Computed values

Task: estimate the rev-vdW-DF2 result for adsorption structure of GaCl₃ on unterminated cubic TaN(100), distorted (adsorbed as the whole molecule, 0.65 per square nanometre) (remark: partly dissociated, with a bond stretched by over 18%; the thin slab distorts; the surface is metastable, as it has a lower form; at best metastable, as a reacted form is lower in r2SCAN+rVV10).
Answer: shortest bond from adsorbate Cl to surface Ta 2.48 Å